Pt$_{11}$Ge$_6$ [Amm2] by r2SCAN meta-GGA → formation energy per atom -0.38 eV/atom
Ca$_2$BiVO$_6$ [Cmc2$_1$] by HSEsol → formation energy per atom -2.60 eV/atom
WBSe$_3$ [R3m] by HSE06+D3 → formation energy per atom -0.47 eV/atom
SrCuSi [P2$_1$3] by r2SCAN meta-GGA → formation energy per atom -0.37 eV/atom